Y5N3P2 (R-3m) / PET-OMat-S (machine-learned potential) / formation energy -1.60 eV/atom